Computed values

We ran TASK on Nb2MoCo (P4/mmm) (+3.6% uniaxial strain along [001]) and found that its DOS within ~0.2 eV of E_F is 0.607 states/eV per atom, its Fermi velocity averaged over the Fermi surface is 4.130 10⁵ m/s, its DOS spin polarization near E_F is 43.80 % and its maximum site-projected spin moment is 1.697 Bohr magnetons.
We ran DFT (r2SCAN) on Sc3C2 (P-3m1) (at 5 GPa) and found that its DOS within ~0.2 eV of E_F is 0.483 states/eV per atom.
We ran r2SCAN+rVV10 on Ir2PtNi (I-4m2) (on the lattice of Ir2CoNi) and found that its DOS within ~0.2 eV of E_F is 0.878 states/eV per atom, its Fermi velocity averaged over the Fermi surface is 4.244 10⁵ m/s, its DOS spin polarization near E_F is 2.61 % and its maximum site-projected spin moment is 0.273 Bohr magnetons.
When Nb2Ni (Fmmm) is calculated with DFT (r2SCAN), the DOS within ~0.2 eV of E_F is 0.790 states/eV per atom and the Fermi velocity averaged over the Fermi surface is 4.671 10⁵ m/s.
When PtPbPO6 (P312) (on the lattice of PtPbAsO6) is calculated with DFT-PBEsol, the DOS within ~0.2 eV of E_F is 0.729 states/eV per atom.
When ordered In0.25Al0.75Sb (I4/mmm) is calculated with DFT-PBEsol, the DOS within ~0.2 eV of E_F is 0.535 states/eV per atom, the shear modulus (VRH average) is 16.75 GPa, the isotropic Young's modulus in the Voigt–Reuss–Hill (VRH) scheme is 46.30 GPa, the elastic tensor component C11 is 136.0 GPa, the elastic tensor component C12 is 30.00 GPa and the elastic tensor component C13 is 30.36 GPa.
We ran hybrid DFT (HSE06) on Zn5Ag (P4/mmm) and found that its DOS within ~0.2 eV of E_F is 0.229 states/eV per atom.
We ran hybrid DFT (HSE06) on Nb2Al (I4/mmm) (on the lattice of Nb2In) and found that its DOS within ~0.2 eV of E_F is 0.612 states/eV per atom and its Fermi velocity averaged over the Fermi surface is 4.564 10⁵ m/s.
We ran DFT-PBEsol on LuCoZn (Imma) (on the lattice of ScCoZn) and found that its DOS within ~0.2 eV of E_F is 0.588 states/eV per atom.
When Y3Ru2Ni (P4/mmm) (+2% biaxial strain in the (110) plane, other dimensions held) is calculated with optB88-vdW, the DOS within ~0.2 eV of E_F is 0.470 states/eV per atom.
We ran DFT (LDA) on Ru2Ni3Ag (P4/mmm) and found that its DOS within ~0.2 eV of E_F is 1.295 states/eV per atom.
We ran hybrid DFT (HSE06) on CaAlNi4 (F-43m) and found that its DOS within ~0.2 eV of E_F is 0.457 states/eV per atom.
When Pb4Ge3Sn (Cm) is calculated with revTPSS, the DOS within ~0.2 eV of E_F is 0.498 states/eV per atom.
When Cr5Pt (Cmmm) is calculated with MVS (remark: doubtful), the DOS within ~0.2 eV of E_F is 0.457 states/eV per atom, the DOS spin polarization near E_F is 58.92 % and the maximum site-projected spin moment is 3.282 Bohr magnetons.
We ran DFT (r2SCAN) on CoNiCuSn2 (P3m1) (+1% biaxial strain in the (11-20) plane) and found that its DOS within ~0.2 eV of E_F is 0.557 states/eV per atom, its E_strain is 2.196 meV/atom and its average in-plane normal stress (+ tensile, − compressive) is 2.196 GPa.
When YTiPtPd (F-43m) is calculated with DFT-PBEsol, the DOS within ~0.2 eV of E_F is 1.133 states/eV per atom and the Fermi velocity averaged over the Fermi surface is 3.266 10⁵ m/s.
When Cu3PS4 (P-43m) is calculated with LDA+SOC, the DOS within ~0.2 eV of E_F is 0.132 states/eV per atom.
When Au3Si (I4/mcm) (on the lattice of Ir3Si) is calculated with DFT-PBEsol, the DOS within ~0.2 eV of E_F is 0.358 states/eV per atom.
We ran r2SCAN+D3(BJ) on HfSnS3Te (P3m1) (on the lattice of TiSnS3Te) and found that its DOS within ~0.2 eV of E_F is 0.287 states/eV per atom.
When CaCu2P4 (I4/mmm) is calculated with hybrid DFT (HSE06), the DOS within ~0.2 eV of E_F is 0.205 states/eV per atom.
We ran DFT (LDA) on Zr2GaC (R-3m) and found that its DOS within ~0.2 eV of E_F is 0.359 states/eV per atom and its Fermi velocity averaged over the Fermi surface is 4.934 10⁵ m/s.
When MoCu4 (I4/m) (on the lattice of MoNi4) is calculated with r2SCAN+rVV10, the DOS within ~0.2 eV of E_F is 0.848 states/eV per atom.
When SiAs (I4mm) (on the lattice of GeAs) is calculated with GAM, the DOS within ~0.2 eV of E_F is 0.278 states/eV per atom, the Fermi velocity averaged over the Fermi surface is 11.92 10⁵ m/s, the direction-averaged ω_p is 6.877 eV, the basal-plane Drude plasma energy ħω_p is 8.277 eV, the unscreened plasma frequency along c is 2.206 eV and the ρ_0λ averaged over transport directions is 12.93 10⁻¹⁶ Ω m².
We ran MGGAC on TiNbVBi (I4/mmm) (+1% biaxial strain in the (100) plane, other dimensions held) and found that its DOS within ~0.2 eV of E_F is 0.713 states/eV per atom.